r²SCAN predicts that a Ga atom (bonded to 5 O; to 4 O without the defect; 3.88 Å from the defect) at interstitial H (charge -1; as a hydroxyl; nearest metals In at 2.4 Å, In at 2.5 Å, In at 2.5 Å, In at 2.6 Å and In at 3.1 Å) in amorphous indium gallium zinc oxide with an atomic ratio of In:Ga:Zn = 10:1:1 (remark: such values missed their lab check; a learned potential made the glass; it may ionize in a larger cell; metals trap two of the electrons, and in HSE06 such forms are almost never as stable as charge +1; includes a lasting rearrangement of the glass) has a quadrupole coupling C_Q of ⁷¹Ga of 19.3 MHz and a field-gradient asymmetry η of 0.54.